Calculated properties

## Sr2TiTaO6 (Fm-3m)
optB86b-vdW results
DOS near E$_F$ (about ±0.4 eV): 0.207 states/eV per atom

## ScHfCo$_2$ (#123), neutral vacancy on the Hf sublattice, 32-atom supercell
r2SCAN results
DOS near E$_F$ (about ±0.4 eV): 0.478 states/eV per atom
spin polarisation of the electronic states near the Fermi level: 11.06 %
net spin magnetic moment per cell: 6.643 μB
maximum local spin moment: 1.144 μB

## Ru$_2$RhCo$_3$Al$_6$ (#6), neutral antisite Al on the Ru sublattice (site 1 of 2), 36-atom supercell
r2SCAN results
DOS near E$_F$ (about ±0.4 eV): 0.291 states/eV per atom

## NbSiSb (#129)
r2SCAN results
DOS near E$_F$ (about ±0.4 eV): 0.195 states/eV per atom